formula; case; functional; remark; result
substitutional Mg on the Cu site in amorphous Cu50Ta50; average over sites; r²SCAN; "not checked against measurements; a learned potential made the glass; only 2 sites gave a value"; substitution energy (against bulk Mg and bulk Cu) 0.80 eV
B in place of one Ru atom 4.6 Å below the Ru(10-10) surface; -; rev-vdW-DF2; this method missed its lab check on pure metals; substitution energy (B taken from gaseous BH3 minus 3/2 H2, Ru returned to solid Ru) 0.93 eV